First-principles data

Within r²SCAN, Ga2Rh2Sr (space group I4/mmm, no. 139) is found to have a phonon-limited resistivity at 300 K along the most conductive direction (r2SCAN) of 30.45 μΩ-cm, a ratio of the largest to the smallest principal resistivity calculated with r2SCAN of 1.04, a r2SCAN electron-phonon resistivity at 77 K in the Ziman approximation of 5.73 μΩ-cm, a r2SCAN phonon-limited TCR at 300 K of 0.35 % per K, a r2SCAN Drude scattering time τ at 300 K of 27.1 fs and an unscreened plasma frequency ω_p from the r²SCAN functional of 2.41 eV. Within PBE0, LuCs2F5 (space group Amm2, no. 38) is found to have a mean atomic volume of 20.5 Å³/atom.